Simulation summary

triclinic Fe4As4Te3Se [P1, No. 1] | mBEEF (remark: doubtful: it includes the strain energy of another functional's geometry) | energy of mixing from FeAsTe and FeAsSe in the P21/c structure: 14.62 meV/atom
triclinic Fe4As4TeSe3 [P1, No. 1] | mBEEF (remark: doubtful: it includes the strain energy of another functional's geometry) | energy of mixing from FeAsTe and FeAsSe in the P21/c structure: 16.32 meV/atom
triclinic Fe2As2TeSe [P-1, No. 2] | mBEEF (remark: doubtful: it includes the strain energy of another functional's geometry) | energy of mixing from FeAsTe and FeAsSe in the P21/c structure: 19.12 meV/atom